Calculated properties

Within r2SCAN+rVV10, Sn₂BiTe₄ (space group Fdd2) is found to have an E_f of -0.2 eV per atom.
ScBaTe₂ (space group R-3m) was studied in r2SCAN+rVV10, where its cell volume per atom equals 32 Å³/atom.
AuCu₂ (space group Cmcm) was studied in r2SCAN meta-GGA, where its elastic modulus c11 equals 178 GPa, its elastic modulus c12 equals 143 GPa, its elastic modulus c13 equals 150 GPa, its elastic modulus c22 equals 199 GPa, its elastic modulus c23 equals 135 GPa and its elastic modulus c33 equals 202 GPa.
Ta₁₀Ba₁₀O₂₁N₉ (space group Pmmm) was studied in r2SCAN meta-GGA, where its PDOS(E_F) of barium 5d orbitals per eV per atom of Ba equals 0.014, its PDOS(E_F) of tantalum 5d orbitals per eV per atom of Ta equals 0.32, its PDOS(E_F) of oxygen 2p orbitals per eV per atom of O equals 0.007 and its PDOS(E_F) of nitrogen 2p orbitals per eV per atom of N equals 0.002.